DFT results

titanium tantalum silicide (TiTaSi₂) (Pmm2) was studied in MACE-MPA-0 (machine-learned potential), where its lowest ω_opt(Γ) (< 0 if imaginary) equals 44.77 cm⁻¹.
Pb3CdSeTe3 (Pmmm) was studied in GFN1-xTB (tight binding), where its lowest ω_opt(Γ) (< 0 if imaginary) equals -75.29 cm⁻¹.
Ga₂Al₂PAs₃ (P4̄m2) (+1% biaxial strain in the (001) plane) was studied in PBEsol, where its lowest ω_opt(Γ) (< 0 if imaginary) equals 70.34 cm⁻¹.
Within PET-OMat-S+D3(BJ) (machine-learned potential), ScSb3Se2Te4 (Pm) is found to have a lowest ω_opt(Γ) (< 0 if imaginary) of 44.69 cm⁻¹.
Ge₃P₄ (P31c) was studied in PBEsol, where its lowest ω_opt(Γ) (< 0 if imaginary) equals 51.56 cm⁻¹.
Within EAM (force field), intermetallic Co₃Pd₂ (C2/m) is found to have a lowest ω_opt(Γ) (< 0 if imaginary) of 134.9 cm⁻¹.
CaGeCS (Pmm2) was studied in PET-MAD-S 1.6 (machine-learned potential), where its lowest ω_opt(Γ) (< 0 if imaginary) equals 88.12 cm⁻¹.
Within MACE-MPA-0 (machine-learned potential), lanthanum yttrium gallium oxide (LaYGa₂O₆) (P4/mmm) is found to have a lowest ω_opt(Γ) (< 0 if imaginary) of -135.2 cm⁻¹.
BaCa2Sb2 (Cmc21) was studied in MACE-MPA-0 (machine-learned potential), where its lowest ω_opt(Γ) (< 0 if imaginary) equals 51.09 cm⁻¹.
cubic SrZrO₃ (Pm3̄m) was studied in LAK, where its lowest ω_opt(Γ) (< 0 if imaginary) equals -54.94 cm⁻¹.
lead tin niobium oxide (Pb₂SnNbO₆) (P4/mmm) was studied in SevenNet-l3i5 (machine-learned potential), where its lowest ω_opt(Γ) (< 0 if imaginary) equals -128.3 cm⁻¹.
Within optB88-vdW, tin zinc oxide (SnZnO₂) (P4mm) is found to have a lowest ω_opt(Γ) (< 0 if imaginary) of 160.9 cm⁻¹.
antifluorite Li₂O (+1% biaxial strain in the (111) plane) was studied in PBE+D3(BJ), where its lowest ω_opt(Γ) (< 0 if imaginary) equals 458.2 cm⁻¹.
Within MACE-MPA-0 (machine-learned potential), tantalum nickel silicide (TaNiSi₂) (Pmn2₁) is found to have a lowest ω_opt(Γ) (< 0 if imaginary) of 85.91 cm⁻¹.
intermetallic NiAl₂ (P3̄m1) was studied in r2SCAN, where its lowest ω_opt(Γ) (< 0 if imaginary) equals 175.8 cm⁻¹.
MnMoCN (P-6m2) was studied in SevenNet-0 (machine-learned potential), where its lowest ω_opt(Γ) (< 0 if imaginary) equals -45.01 cm⁻¹.
Within SevenNet-0+D3(BJ) (machine-learned potential), Al₃As₂Sb (P3m1) (+1% biaxial strain in the (0001) plane) is found to have a lowest ω_opt(Γ) (< 0 if imaginary) of 28.30 cm⁻¹.
Within PET-OMat-S (machine-learned potential), scandium aluminum nitride (ScAlN₂) (R3m) is found to have a lowest ω_opt(Γ) (< 0 if imaginary) of 170.4 cm⁻¹.
Within LDA, B2NP (P3m1) (-1% uniaxial strain along [1-100]) is found to have a lowest ω_opt(Γ) (< 0 if imaginary) of 270.3 cm⁻¹.
PdNiGeSi (Pm) was studied in MACE-MPA-0 (machine-learned potential), where its lowest ω_opt(Γ) (< 0 if imaginary) equals 98.30 cm⁻¹.
calcium tantalum titanium oxide (Ca₂TaTiO₆) (Fm3̄m) was studied in MACE-MPA-0 (machine-learned potential), where its lowest ω_opt(Γ) (< 0 if imaginary) equals -198.3 cm⁻¹.
ZrSn₂SiO₈ (P3m1) was studied in SevenNet-0 (machine-learned potential), where its lowest ω_opt(Γ) (< 0 if imaginary) equals -135.4 cm⁻¹.
CuAu-ordered Ga2AsSb (P-4m2) (+1% biaxial strain in the (001) plane) was studied in PET-OMat-S (machine-learned potential), where its lowest ω_opt(Γ) (< 0 if imaginary) equals 63.63 cm⁻¹.
Within MACE-MPA-0 (machine-learned potential), NiAs-type NiTe (P63/mmc) (+1% biaxial strain in the (0001) plane, other dimensions held) is found to have a lowest ω_opt(Γ) (< 0 if imaginary) of 77.92 cm⁻¹.
Within PBEsol, intermetallic MgAl (R3̄m) (-1% uniaxial strain along [1-100]) is found to have a lowest ω_opt(Γ) (< 0 if imaginary) of 151.8 cm⁻¹.
Within MACE-MPA-0 (machine-learned potential), Nb4N2O (P-6m2) is found to have a lowest ω_opt(Γ) (< 0 if imaginary) of -277.9 cm⁻¹.
When unstrained CaCl2 (Pnnm) is measured, the refractive index is 1.52 (at 589 nm, 298 K). orthorhombic CaCl₂ (Pnnm) (+1.2% biaxial strain in the (010) plane) was studied in PBE (remark: doubtful: the cell may not be fully relaxed), where its lowest ω_opt(Γ) (< 0 if imaginary) equals 19.06 cm⁻¹, its average high-frequency dielectric constant equals 2.732 and its orientationally averaged refractive index in the long-wavelength limit equals 1.653.
calcium iridium arsenide (CaIr₂As₂) (I4/mmm) was studied in PET-OMat-S (machine-learned potential), where its lowest ω_opt(Γ) (< 0 if imaginary) equals 88.75 cm⁻¹.
Within PBE, Hg₂ZnS₂Se (P3m1) is found to have a lowest ω_opt(Γ) (< 0 if imaginary) of 22.86 cm⁻¹.
BaSrZr2O6 (Fm-3m) was studied in PBEsol, where its lowest ω_opt(Γ) (< 0 if imaginary) equals -148.2 cm⁻¹.
MoSTe (R3m) (+2.4% biaxial strain in the (0001) plane) was studied in SevenNet-0+D3(BJ) (machine-learned potential), where its lowest ω_opt(Γ) (< 0 if imaginary) equals 108.9 cm⁻¹.
Within PET-MAD-S 1.6 (machine-learned potential), gallium aluminum nitride (Ga₄Al₃N₇) (R3m) is found to have a lowest ω_opt(Γ) (< 0 if imaginary) of 75.57 cm⁻¹.